Calculated properties

initially bare Al(111), then modified (added O: 7.3 per nm²), recoil ejection of O from the surface, kick along the outward normal to the O atom, which has 3 O-Al bonds to the surface and is outermost, 0.83 nm² cell at 0 K, one trajectory after a recoil of 10.56 eV | r2SCAN molecular dynamics | displacement of O along the outward surface normal after 57.34 fs: 3.54 Å | displacement of O along the outward surface normal after 72.28 fs: 4.06 Å | displacement of O along the outward surface normal after 88.89 fs: 4.58 Å
adatom of fluorine on the (100)-oriented tungsten surface, 1.2 F atoms/nm², most stable site | r2SCAN+rVV10 on rescaled rev-vdW-DF2 geometries (remark: the same calculation in rev-vdW-DF2 missed its lab check on pure metals) | ΔE_ads(F) referenced to HF(g) − ½ H₂(g), exothermic negative: -1.91 eV
β-Si3N4(0001) with 6.0 NH2 and 6.0 NH per nm², reaction Fe(CO)5 → Fe(CO)4* + CO (neutral ligand's displacement), 1.50 nm² cell | r2SCAN+rVV10 | ZPE correction to the activation barrier, relative to the adsorbed state: -0.06 eV | zero-point vibrational energy (ZPVE) correction to the TS energy, relative to the separated reactants: -0.04 eV | zero-point vibrational energy (ZPVE) correction to the adsorption energy of the reactant before it reacts: 0.02 eV | zero-point vibrational energy (ZPVE) correction to the reaction energy between separated reactants and separated products: -0.03 eV
gas-phase abstraction Al(N(CH₃)₂)3 + NH₂ → Al(CH₃NCH₂)(N(CH₃)₂)2 + NH₃ | ωB97M-V//ωB97X-D3(BJ) | Eckart tunneling coefficient of the highest-lying transition state at 100 °C: 1 | Eckart tunneling coefficient of the highest-lying transition state at 200 °C: 1 | Eckart tunneling coefficient of the highest-lying transition state at 300 °C: 1 | Eckart tunneling coefficient of the highest-lying transition state at 400 °C: 1
(111) surface of CaF₂, reaction Ca(NMe2)2* → Ca vacancy + Ca(NMe2)2(g) at a top Ca atom (originally bonded to 7 F), 1.52 nm² cell | HSE06-D3(BJ)//r2SCAN+rVV10 (remark: not checked against measurements; a state may be metastable) | etch product desorption energy: 5.56 eV
amorphous In-Ga-Zn oxide (In:Ga:Zn = 2:3:1), Zn atom (neighbours O at 1.96, 1.99, 2.04 and 2.07 Å; nearest metal Ga at 2.62 Å; 3.15 Å from the defect) at an O vacancy holding one H (charge 0; as H on metal; the missing O was bonded to 3 In; nearest metals In at 2.0 Å, In at 2.1 Å, Ga at 2.4 Å, In at 2.6 Å and Ga at 3.1 Å) | DFT-r2SCAN (remark: a learned potential made the glass; it may ionize in a larger cell; this form is never the stable one in HSE06) | spin-up minus spin-down s-electron count in the atomic PAW sphere: 0.012 electrons | p spin population ρp inside the atom's PAW sphere: 0.021 electrons | d-orbital spin population in the atom's PAW sphere: 0.031 electrons
an O vacancy with 2 N in place of 2 O beside it near the interface of orthorhombic HfO2(100) on amorphous SiO2, 0.3 Å into the orthorhombic HfO2 from interface 1 | DFT-r2SCAN (remark: one site in one model; a metastable level in HSE06; the defect moves or rebonds away from this site; includes a wider rearrangement of the stack; the same calculation in HSE06 missed its lab check) | ε(+2/+1) − E_VBM (orthorhombic HfO₂): 0.87 eV | ε(+1/0) − E_VBM (orthorhombic HfO₂): 0.97 eV | ε(-1/-2) − E_VBM (orthorhombic HfO₂): 3.90 eV
monoclinic HfO₂, defect pair of niobium incorporated on the hafnium sublattice and silicon incorporated on the hafnium sublattice, in its lowest form at each charge | DFT-r2SCAN (remark: the supercell may bias an open shell's anisotropy; not checked against measurements) | lowest eigenvalue of the elastic dipole tensor in charge state 0 (positive for lattice expansion): -18.4 eV | second-largest principal component of the elastic dipole tensor for charge state 0 (positive if the defect expands the lattice): 2.1 eV | highest principal component of the elastic dipole tensor, P_max (charge state 0, positive for expansion of the host): 4.7 eV
the reaction cyclo[CH2CH2CH2CH2CH2CH2]* → cyclo[CH2CH2CH2CH2CH2CH]* + H* on Si-terminated C49-TiSi2(021) (axes a < c < b) | RPBE//rev-vdW-DF2 (remark: the reactant is unbound in this method, so this means little) | transition-state energy relative to the adsorbed reactant: 1.78 eV
thermal ALD of Mo on Mo(110) from Mo(C6H6)2, then CH3OH, doses: 10 Pa for 2 s then 100 Pa for 10 s, with 5 s purges | a mean-field microkinetic model on r2SCAN+rVV10//rev-vdW-DF2 (worse than guessing on published processes) (remark: this model missed its lab check; the model has no sink for the precursor's carbon, so any that stays limits growth; saturation is unsure, as dense layers rebuild the surface; no growth of Mo, with solid C favoured; that may be false, as this functional puts deposition too far uphill) | net growth per cycle (GPC) of Mo at 100 °C: 0.00 atoms/nm²
C (Fd-3m), Si on C's site next to a vacancy of C, net spin 1 μB at charge +1 and 2 μB at charge 0 | DFT-r2SCAN (remark: one charge would lose its carrier to a band; such values missed their lab check) | ħΩ (charge +1, +1/0 configuration coordinate): 123 meV | ΔE_rel at q = 0, initial geometry q = +1: 0.03 eV | Huang–Rhys factor S for relaxation in charge state 0 from the geometry of charge state +1: 0.25 | ħΩ (charge 0, +1/0 configuration coordinate): 126 meV | full width at half maximum of the emission band at 0 K for electron capture at charge +1: 0.15 eV
gaseous TaF5(NCMe), name: (acetonitrile)pentafluorotantalum | binary-encounter-Bethe (BEB) theory on Hartree-Fock orbitals with an ωB97M-V threshold (remark: not checked against measurements; its ionization threshold is unsure) | ionization rate constant Kiz for Maxwellian electrons at Te = 2 eV: 2.5e-17 m³/s | ionization rate constant Kiz for Maxwellian electrons at Te = 3 eV: 4.6e-16 m³/s
amorphous In-Zn oxide (In:Zn = 1:2), Zn atom (bonded to 3 O; to 4 O without the defect; 2.50 Å from the defect) at an O vacancy with one H 4.2 Å away (charge -1; as H on metal; the missing O was bonded to 2 In and 2 Zn; the metals nearest to the vacant site are In at 1.6 Å, Zn at 2.0 Å, Zn at 2.5 Å, In at 3.1 Å and Zn at 3.3 Å) | LAK on r2SCAN geometries (remark: such values missed their lab check; a learned potential made the glass; it may ionize in a larger cell; metals trap two of the electrons, and in HSE06 such forms are almost never as stable as charge +1) | zinc-67 quadrupolar coupling C_Q: 41.3 MHz
reaction 2 Al(CH3CH(CH2)CH3)3(g) + 1/2 [Cu(iPr-amd)]2(g) → CuAl(s) + Al(CH3CH(CH2)CH3)2(iPr-amd)(g) + 4 CH3C(CH2)CH3(g) + 2 H2(g), iPr-amd: N,N'-diisopropylacetamidinate | ωB97M(2) with measured sublimation enthalpies and rev-vdW-DF2's formation energy of the solid (remark: the same calculation in ωB97M-V missed its lab check) | ΔrH(298 K): 0.55 eV
the reaction RuCl2(CO)3* → RuCl2(CO)2* + CO* on Al-terminated RuAl(100) precovered with 14.9 Al per nm², 1.07 nm² cell | harmonic transition-state theory on rev-vdW-DF2 (remark: this method missed its lab check on clean surfaces' barriers; the layer is metastable; only an estimate, as no saddle converged; may be too fast, as any rise to the separated fragments isn't counted; further bonds break past the saddle) | log10 of the reaction probability per gas-surface collision at 300 °C: 0.0
cubic S₃SeZn₄ (P4̄3m), ruthenium in an interstitial position, an ordered alloy | DFT-r2SCAN (remark: the spin is unsure; a lower state may be missing) | local magnetic moment on the Ru atom in charge state -1, within its PAW sphere: 0.78 μ_B
Ge dangling bond (backed by two Si and one Ge) with B in place of the Ge near the interface of SiO2 on relaxed Si0.25Ge0.75(001), 1.4 Å into the Si0.25Ge0.75 from interface 1 | HISS (remark: one site in one model; shallow levels aren't counted) | thermodynamically stable charge state for EF at the Si₀.₂₅Ge₀.₇₅ valence band maximum: 0.00 e | q(EF = E_CBM), Si₀.₂₅Ge₀.₇₅: -1 e
ZrCp(NMe2)3 adsorbed on fluorinated bixbyite In2O3(111), with 3.4 bridging F per nm², coverage 0.56 per nm², intact | r2SCAN+rVV10 (remark: a bond of the surface opens) | energy cost of deforming the surface to its adsorbed geometry: 1.39 eV | adsorbate strain energy (distortion/interaction analysis): 1.79 eV | interaction energy (E_int) of the distorted fragments, adsorbate and surface: -5.94 eV | nonlocal dispersion component of E_ads: -1.02 eV
Al2Sc (Fd-3m) | DFT-r2SCAN | bulk density of states at the Fermi energy: 0.564 states/(eV atom)
gaseous Zn(NCO)2, name: bis(isocyanato)zinc | binary-encounter-Bethe (BEB) theory on G0W0 levels//ωB97X-D3(BJ) (remark: not checked against measurements) | ionization rate constant Kiz for Maxwellian electrons at Te = 2 eV: 1.4e-16 m³/s | ionization rate constant Kiz for Maxwellian electrons at Te = 3 eV: 1.4e-15 m³/s | ionization rate constant Kiz for Maxwellian electrons at Te = 5 eV: 1.1e-14 m³/s | ionization rate constant Kiz for Maxwellian electrons at Te = 10 eV: 6.4e-14 m³/s
Ru substituting for Al at the coincidence interface of Al₃Sc(111) with N-terminated wurtzite AlN(0001̄), substituting on the most open Al site, one solute atom per 1.16 nm², matched at 4:13 surface cells, rotated by 13.9°, AlN strained by 3.2% and 3.2% | DFT-r2SCAN (remark: not checked against measurements; an idealized interface, with no sites tried inside the AlN) | impurity segregation energy with respect to a substitutional lattice site in bulk Al₃Sc (negative if bound): 0.09 eV
tetragonal Si₂W (I4/mmm), freestanding 4.09-nm-thick (110)-oriented thin film, 18 atomic layers | RPBE on rescaled r2SCAN geometries (remark: this method missed its lab check on elements' work functions) | work function: 4.15 eV
elementary step SiHF* → SiF* + H* at the Co/Si-terminated (110) surface of CoSi₂ | rev-vdW-DF2 (remark: this method missed its lab check) | transition-state energy relative to the adsorbed reactant: 0.24 eV
amorphous In-Ga-Zn oxide (In:Ga:Zn = 1:2:1), Ga atom (bonded to 4 O at 1.82 to 1.93 Å) (the higher in coupling of 2 such), defect-free, quenched sample 7 | r2SCAN with semicore states (remark: such values missed their lab check; a learned potential made the glass) | ⁷¹Ga quadrupolar coupling constant C_Q: 21.3 MHz